First-principles data

r2SCAN+rVV10//rev-vdW-DF2 run on Ru–(cyclic CCHCHCHCH) fragment on the Ru(10-11) surface (remark: the same calculation in rev-vdW-DF2 missed its lab check) finished: formation energy (against Ru(s), CH4(g) and H2(g)) = 5.33 eV
r2SCAN-D4//ωB97X-D3(BJ) run on dissociative electron ionisation of an isolated GaHBr molecule giving neutral GaBr, H⁺ and 2 outgoing electrons (remark: not checked against measurements) finished: thermochemical threshold energy at 0 K = 14.75 eV
PBE0-D3(BJ) run on gaseous Hf(NMe2)3(NiPr2) finished: shortest Hf-N distance (centre to ligand) = 2.035 Å, longest Hf-N distance (centre to ligand) = 2.038 Å, intrinsic atomic orbital charge on the central Hf = 1.34 e, Bader charge on the central Hf = 2.44 e
ωB97M-V//ωB97X-D3(BJ) run on the gas-phase dissociative ionization e⁻ + SiH3(OMe) → SiH2(OMe)⁺ + H + 2 e⁻ (remark: not checked against measurements) finished: thermochemical threshold energy at 0 K = 10.84 eV
RPBE//rev-vdW-DF2 run on the reaction CH2NH2* → CH2* + NH2* on Si-terminated TiSi(210) (axes b < c < a) (remark: not checked against measurements) finished: reaction energy (each species adsorbed separately) = -0.52 eV
one-shot HSE06 on r2SCAN+rVV10 orbitals and geometries run on free-standing (100) film of 5 cation layers cut from body-centred tetragonal (P42/mnm) GaN, clean slab, indexed to a 5.5 × 5.5 × 3.2 Å bulk cell (remark: this method missed its lab check; the k-mesh can miss a band edge) finished: ionisation energy (from the bulk band edge, mean of both faces) = 6.47 eV
r2SCAN+rVV10 with HSE06 band edges run on InAs, Ir atom occupying an In lattice site, each chemical potential set to the energy per atom of the pure element (remark: not checked against measurements) finished: formation energy with Fermi level in mid gap = 2.14 eV, most stable charge with Fermi level in mid gap = 1 e
harmonic transition-state theory on r2SCAN+rVV10//rev-vdW-DF2 run on HCl(a) → Cl(a) + H(a) on the Mo(110) surface predosed with carbon to a coverage of 5.3 atoms/nm², supercell area of 1.12 nm² (remark: the same calculation in rev-vdW-DF2 missed its lab check on clean surfaces' barriers; an adsorbed state may be short-lived; the layer has a lower arrangement that the search missed; the saddle is mainly another motion than the bond's breaking) finished: log10 of the forward rate constant in s⁻¹ (200 °C) = 12.3, log10 of the forward rate constant in s⁻¹ (300 °C) = 12.4, log10 of the forward rate constant in s⁻¹ (400 °C) = 12.4
LAK on r2SCAN geometries run on amorphous mixed oxide of indium, gallium and zinc in the atomic proportions 4:2:3, Ga atom (bonded to 4 O; 2.66 Å from the defect) at interstitial H (charge -1; as a hydroxyl; nearest metals Zn at 2.7 Å, Ga at 2.7 Å, Zn at 2.7 Å, In at 2.8 Å and In at 3.0 Å) (remark: such values missed their lab check; a learned potential made the glass; metals trap two of the electrons, and in HSE06 such forms are almost never as stable as charge +1; includes a lasting rearrangement of the glass; the sign means little, as η is near 1) finished: quadrupole coupling C_Q of ⁷¹Ga = 23.2 MHz
DFT-r2SCAN run on Y-doped wurtzite Al0.75Sc0.25N with Y on 4.17% of cation sites, σ = 0, monodomain, single SQS configuration, Al34Sc12Y2N48 (remark: not checked against measurements) finished: elastic constant C11 = 313 GPa, elastic constant C12 = 144 GPa, elastic constant C13 = 126 GPa, elastic constant C33 = 242 GPa, elastic constant C44 = 100 GPa
transition-state theory on HSE06-D3(BJ)//r2SCAN+rVV10 run on amorphous SiO2 with 4.1×10¹⁴ OH/cm², reaction [C2H3O2]* + WF6 → F* + [C2H3O2]WF5 at a full inhibitor layer of acetic acid (bound by AcOH + OH* → C2H3O2* + H2O; 3.4 per nm²), surface cell area 1.45 nm², p = 10 Pa (remark: not checked against measurements; an unconfirmed saddle; one patch of a glass that a learned potential made; the slab has a lower form; with estimated vibrations) finished: Arrhenius activation energy of the reaction from the adsorbed state (400 °C) = 1.52 eV, log10 of the rate constant of the reaction from the adsorbed state in s⁻¹ (400 °C) = -0.8, log10 of the reverse rate constant in s⁻¹ (400 °C) = -3.1, log10 of the reaction probability per collision (400 °C) = -13.9
PBEsol ΔSCF on HSE06 geometries run on pseudomorphic GaP on Si(001), Ga atom (bonded to 4 P at 2.36 Å; 2.7 Å into the GaP from the interface) in a stack (remark: atoms' shifts narrowly missed their lab check; one small model of the interface) finished: core-level Ga 2p binding-energy shift (relative to the mean line inside the GaP) = -0.02 eV, initial-state part of the Ga 2p shift (relative to the mean line inside the GaP) = 0.01 eV, final-state (screening) part of the Ga 2p shift (relative to the mean line inside the GaP) = -0.03 eV
HSE06 on r2SCAN geometries run on In2O3 (Ia-3) with F on 4.17% of the O sites (1.9×10²¹ cm⁻³), periodic array of neutral dopants, at the undoped r2SCAN lattice, no spin-orbit coupling (remark: not checked against measurements) finished: number of free electrons per dopant = 1, theoretical band gap of the undoped host = 2.587 eV
DFT-r2SCAN run on GaAs (F-43m), Mg on Ga's site at the Ga core of the 90° Shockley partial, Burgers vector 1/6⟨112⟩, line along ⟨110⟩, glide plane (111), core structure: glide set, with the double-period reconstruction, one defect per 16.0 Å of line (remark: not checked against measurements; includes the potential of a charged line, which depends on the cell) finished: transition level above the bulk valence band (+1/-1, at the core) = 0.48 eV
ωB97M-V//PBE0-D3(BJ) run on the gas-phase reaction Sb(NEt2)3 + NH3 → Sb(NH2)(NEt2)2 + HNEt2 (remark: not checked against measurements) finished: reaction enthalpy at 298 K = 1.9 kJ/mol, Gibbs energy of reaction at 298 K and 1 bar = -10 kJ/mol, Gibbs energy of reaction at 500 K and 1 bar = -21 kJ/mol, Gibbs energy of reaction at 700 K and 1 bar = -32 kJ/mol
BEEF-vdW on rescaled rev-vdW-DF2 geometries run on Al in place of one Ni atom 4.0 Å below the ferromagnetic Ni(111) surface (remark: the same calculation in rev-vdW-DF2 missed its lab check on pure metals) finished: substitution energy (Al taken from solid Al, Ni returned to ferromagnetic solid Ni) = -1.51 eV
rev-vdW-DF2 run on CHC adlayer on the Al/Sc-terminated Al3Sc(111) surface, supercell area of 1.16 nm² (remark: lies above a mixture of thinner and denser layers in rev-vdW-DF2) finished: work function (3.4 per nm²) = 3.96 eV
RPBE-D3//r2SCAN+rVV10 run on iPrOH adsorbed on β-Si3N4(0001) with 6.0 OH and 6.0 NH per nm², molecularly adsorbed at 0.67 per nm² (remark: not checked against measurements; the surface is metastable, as it has a lower form) finished: adsorption energy (negative if bound) = -0.71 eV
DFT-r2SCAN run on wurtzite-type Al0.75Sc0.25N containing O at 6.25% of anion sites and charge-balancing cation vacancies at 2.08% of cation sites, (0001) layer biaxially strained by -2%, one Al35Sc12N45O3 quasirandom cell, no configurational averaging (remark: the same calculation in r2SCAN+rVV10 missed its lab check) finished: electromechanical coupling kt² = 7.3 %
r2SCAN ΔSCF on r2SCAN+rVV10 geometries run on Rh(111) (clean surface), C atom (bonded to 3 H and N; one of 3 alike) of intact adsorbed NMe3, at a coverage of 1.01/nm² (remark: not checked against measurements) finished: core-level C 1s binding-energy shift (relative to C bonded to 3 H and N in gaseous NMe3, after adding the adsorbate-free surface's work function) = -0.63 eV, initial-state part of the C 1s shift (relative to C bonded to 3 H and N in gaseous NMe3, after adding the adsorbate-free surface's work function) = 1.84 eV, final-state (screening) part of the C 1s shift (relative to C bonded to 3 H and N in gaseous NMe3, after adding the adsorbate-free surface's work function) = -2.47 eV
scalar-relativistic PBE0 run on free pair of neutral technetium and iodine atoms, lowest-lying state found, unrestricted orbitals (remark: unlike r2SCAN's) finished: net number of unpaired spins (1.6 Å apart) = 4, net number of unpaired spins (2.4 Å apart) = 4
r2SCAN+rVV10 run on hydrogenated amorphous silicon carbon nitride (SiCN:H) with 21 at.% H (model composition Si46N32C26H28), reaction Si-N + H2O → Si-OH + H-N of one molecule with one Si-N bond, for one typical Si–N bond of length 1.79 Å, Si bound to 3 N and 1 C, departing N bound to 3 Si, Si–N–Si angles of 116° and 120° to this bond (remark: the glass is a bond-switching model; this glass's gap and easiest reactions may be those of defects; the attacked bond doesn't fully break) finished: zero-point correction to the reaction energy (from the free gas and the empty glass) = 0.14 eV
PBEsol (partly with r2SCAN force constants) + T-matrix and Boltzmann transport run on 3C-SiC (F-43m), Pd on C's site, charge +2, no free-carrier scattering, 1e20 defects/cm³, 300 K, relaxation-time approximation (remark: the same calculation in r2SCAN missed its lab check on dopants that give free carriers; the defect's scattering is probably a little low; may not be converged in the phonon mesh; from a small supercell, whose images affect the defect strongly) finished: phonon frequency (below which 50% of the heat is carried) = 4.8 THz, phonon mean free path (below which 50% of the heat is carried) = 260 nm
HSE06 (partly with r2SCAN force constants) + T-matrix and Boltzmann transport run on BN (F-43m), F atom occupying a N lattice site, 1E20 defects/cc, defect charge +2, free-carrier scattering off (remark: the same calculation in r2SCAN missed its lab check on dopants that give free carriers; the defect's scattering is probably a little low) finished: mean phonon-defect scattering rate (3 THz) = 0.94 ns⁻¹, mean phonon-defect scattering rate (4 THz) = 5.1 ns⁻¹, mean phonon-defect scattering rate (6 THz) = 680 ns⁻¹, mean phonon-defect scattering rate (8 THz) = 23 ns⁻¹, mean phonon-defect scattering rate (12 THz) = 40 ns⁻¹, mean phonon-defect scattering rate (16 THz) = 100 ns⁻¹